{"compound": "monoclinic RhCu₅", "space_group": "P2/m", "method": "optB86b-vdW", "density of states within about 0.2 eV of the Fermi level [states/eV per atom]": 0.584, "largest spin moment on one atom [μB]": 0.064}
{"compound": "triclinic ZrSnPt₂Se₈", "space_group": "P1", "system": "(001)-plane biaxial strain: -2%", "method": "r²SCANh", "calculated smallest direct gap [eV]": 1.450}
{"compound": "monoclinic C₆FI₂N₃O₆", "space_group": "C2", "system": "at 0.5 GPa", "method": "r²SCAN+D4", "calculated smallest direct gap [eV]": 2.185}
{"compound": "tetragonal Sr₃AsClBr₂", "space_group": "P4/mmm", "system": "(001)-plane biaxial strain: +0.5%", "method": "LC-ωPBE", "calculated smallest direct gap [eV]": 7.110}